Compound & Space group & Case & Method & Result \\
\hline
monoclinic ZrTi2N3 & P2/m & - & PET-OMAD-S (machine-learned potential) & bulk modulus B 260 GPa \\
trigonal VCo2 & P-3m1 & - & PET-OMat-S (machine-learned potential) & volume per atom 11.4 A^3/atom \\
tetragonal Ca2SnTiO6 & P4/mmm & - & SevenNet-0 (machine-learned potential) & heat of formation -2.61 eV/atom \\
rammelsbergite (NiAs2) & Pnnm & +1.6% (001) biaxial strain, out-of-plane dimension fixed & r2SCAN+rVV10 & average DOS within approximately ±0.2 eV of the Fermi level 0.377 states/eV per atom \\